Formula  System  Theory  Remark  O transfer energy from the film into the electrode [eV]
polar orthorhombic HfO2(001) thin film (space group Pca2_1) with cobalt-terminated CoSi2(001) top and bottom electrodes shorted together  8 cation planes thick, fluorite-type CoSi2 strained to fit the film, abrupt single-domain model, polarization counted from cubic fluorite, polarized from bottom to top, with one O moved from the film's outermost layer into the electrode at the top interface, one per 52 Å², neutral cell  r2SCAN+rVV10  this method missed its lab check; the electrode is strained by up to 5.6%  3.48
polar Pca2_1 Hf0.5Zr0.5O2(001) slab between the (110) faces of two palladium electrodes shorted together  8 cation planes thick, ordered alloy, fcc Pd strained to fit the film, abrupt single-domain model, polarization counted from cubic fluorite, polarized from bottom to top, with one O moved from the film's outermost layer into the electrode at the top interface, one per 79 Å², neutral cell  LDA on r2SCAN+rVV10 geometries  the same calculation in r2SCAN+rVV10 missed its lab check; an electrode reconstructed; the defect may be spread over several sites  3.51